Computed values

Crystal  System  Functional  Remark  Electron affinity (from the bulk band edge, mean of both faces) [eV]
freestanding (100)-oriented nonpolar Pbcn HfO2 thin film with a thickness of 8 cation layers  indexed on a 4.9 × 5.7 × 5.2 Å cell, bare  r2SCAN+rVV10  not checked against measurements; the k-mesh can miss a band edge  2.76
unsupported 6-cation-layer (010) slab cleaved from ferroelectric o-Hf0.5Zr0.5O2 (Pca21)  polar axis c, Hf and Zr in alternate planes, with 3 H2O taken up on each face per 27 Å² cell  HSE06 on r2SCAN+rVV10 geometries  not checked against measurements; some molecules are loosely bound and turn easily; sensitive to the arrangement of H; the k-mesh can miss a band edge  1.42
unsupported 6-cation-layer (010) slab cleaved from ferroelectric o-ZrO2 (Pca21)  polar axis c, in-plane lattice relaxed, with areas as cut, bare  HSE06 on r2SCAN+rVV10 geometries  not checked against measurements; the k-mesh can miss a band edge  3.02
unsupported (100) thin film of I41/amd anatase TiO2 with a thickness of 7 metal-atom layers  bare  one-shot HSE06 on r2SCAN+rVV10 orbitals and geometries  not checked against measurements; one-shot gaps come out too wide in this compound; the k-mesh can miss a band edge  4.01